Computed values

amorphous Si3N4 with 4.3 NH2 and 4.3 NH per nm², full inhibitor layer of ethanol (bound by EtOH → C2H5O* + H*, opening a bond of the surface), 1.16 nm² cell, 1.7 molecules per nm² | r2SCAN+rVV10 (remark: one more molecule would fit; one patch of a glass that a learned potential made; sensitive to the site; the slab has a lower form; this layer may not form) | largest pinhole diameter after desorption of the least strongly bound molecule: 8.9 angstrom | covered area fraction (van der Waals spheres): 0.34 | diameter of the largest pinhole in the layer: 6.7 angstrom | mean z_top of the molecules above the surface: 3.8 angstrom
a-InGaZnO4 slab with 6.9 surface OH per nm², full inhibitor layer of (dimethylamino)trimethylsilane (bound by SiMe3(NMe2) + H* → SiC3H9* + C2H7N), surface cell area 1.16 nm², 3.4 molecules nm⁻² | r2SCAN+rVV10 (remark: one patch of a glass that a learned potential made; the slab has a lower form) | largest pinhole diameter after desorption of the least strongly bound molecule: 3.8 angstrom | covered area fraction (van der Waals spheres): 0.95 | diameter of the largest pinhole in the layer: 0.9 angstrom | mean z_top of the molecules above the surface: 3.4 angstrom
a-SiO2 slab with 4.1 surface OH per nm², full inhibitor layer of (tert-butyl)(dimethylamino)dimethylsilane (bound by SiMe2(tBu)(NMe2) + H* → SiC6H15* + C2H7N), surface cell area 1.45 nm², 2.1 molecules nm⁻² | r2SCAN+rVV10 (remark: one patch of a glass that a learned potential made; the slab has a lower form) | largest pinhole diameter after desorption of the least strongly bound molecule: 5.1 angstrom | covered area fraction (van der Waals spheres): 0.77 | diameter of the largest pinhole in the layer: 5.0 angstrom | mean z_top of the molecules above the surface: 4.3 angstrom
bare W(110), full inhibitor layer of pyrrole (bound by pyrrole → C4H4N* + ½ H2), 1.48 nm² cell, 4.7 molecules per nm² | r2SCAN+rVV10 (remark: the full layer is unfavourable at 200 °C and 100 Pa) | largest pinhole diameter after desorption of the least strongly bound molecule: 3.0 angstrom | covered area fraction (van der Waals spheres): 0.97 | diameter of the largest pinhole in the layer: 0.9 angstrom | mean z_top of the molecules above the surface: 4.0 angstrom
Cu2O(100) with 5.6 bridging OH/nm² (model of native copper oxide), full inhibitor layer of butanethiol (bound by BuSH + OH* → C4H9S* + H2O), surface cell area 1.43 nm², 5.6 molecules nm⁻² | r2SCAN+rVV10 | largest pinhole diameter after desorption of the least strongly bound molecule: 1.2 angstrom | covered area fraction (van der Waals spheres): 1 | diameter of the largest pinhole in the layer: 0.0 angstrom | mean z_top of the molecules above the surface: 5.9 angstrom
TiN (100), bare, full inhibitor layer of (diethylamino)trimethylsilane (bound by SiMe3(NEt2) → SiC7H18N* + ½ H2), surface cell area 1.78 nm², 1.7 molecules nm⁻² | r2SCAN+rVV10 (remark: this layer may not form) | largest pinhole diameter after desorption of the least strongly bound molecule: 6.2 angstrom | covered area fraction (van der Waals spheres): 0.81 | diameter of the largest pinhole in the layer: 3.2 angstrom | mean z_top of the molecules above the surface: 5.7 angstrom
clean Cu(111) surface, full inhibitor layer of methoxytrimethylsilane (bound by SiMe3(OMe) → SiC4H11O* + ½ H2), surface cell area 1.48 nm², 2.7 molecules nm⁻² | r2SCAN+rVV10 (remark: the full layer is bonded otherwise than a lone molecule; the full layer is unfavourable at 200 °C and 100 Pa; this layer may not form) | largest pinhole diameter after desorption of the least strongly bound molecule: 4.8 angstrom | covered area fraction (van der Waals spheres): 0.92 | diameter of the largest pinhole in the layer: 1.2 angstrom | mean z_top of the molecules above the surface: 5.4 angstrom
bare Ru(0001), full inhibitor layer of benzotriazole (bound by benzotriazole → C6H5N3*), 1.57 nm² cell, 1.9 molecules per nm² | r2SCAN+rVV10 | largest pinhole diameter after desorption of the least strongly bound molecule: 5.8 angstrom | covered area fraction (van der Waals spheres): 0.80 | diameter of the largest pinhole in the layer: 3.4 angstrom | mean z_top of the molecules above the surface: 3.2 angstrom
a-Al2O3 slab with 7.2 surface OH per nm², full inhibitor layer of methoxytrimethylsilane (bound by SiMe3(OMe) + H* → SiC3H9* + CH4O), surface cell area 1.11 nm², 2.7 molecules nm⁻² | r2SCAN+rVV10 (remark: one patch of a glass that a learned potential made; sensitive to the site; the slab has a lower form; this layer may not form) | largest pinhole diameter after desorption of the least strongly bound molecule: 4.6 angstrom | covered area fraction (van der Waals spheres): 0.80 | diameter of the largest pinhole in the layer: 3.7 angstrom | mean z_top of the molecules above the surface: 3.8 angstrom
wurtzite CoO(0001) with 5.7 bridging OH per nm² (a model of cobalt's native oxide), full inhibitor layer of butylphosphonic acid (bound by BuPO3H2 → PC4H10O3* + H*), 1.40 nm² cell, 2.8 molecules per nm² | r2SCAN+rVV10 (remark: some protons have moved; the layer with a gap isn't in its best packing) | largest pinhole diameter after desorption of the least strongly bound molecule: 4.4 angstrom
amorphous HfO2 with 6.7 OH per nm², full inhibitor layer of pyridine (bound by pyridine → pyridine*), 1.19 nm² cell, 1.7 molecules per nm² | r2SCAN+rVV10 (remark: one more molecule would fit; one patch of a glass that a learned potential made; this layer may not form) | largest pinhole diameter after desorption of the least strongly bound molecule: 9.1 angstrom | covered area fraction (van der Waals spheres): 0.38 | diameter of the largest pinhole in the layer: 7.4 angstrom | mean z_top of the molecules above the surface: 3.2 angstrom